At the r2SCAN level, PdPt3Fe12 [#139] (remark: doubtful: it includes the strain energy of another functional's geometry) shows a formation energy of -0.09 eV atom⁻¹.
According to PBE+D3(BJ), NaZnP [P63mc] (remark: doubtful: it includes the strain energy of another functional's geometry) has a formation energy of -0.36 eV atom⁻¹.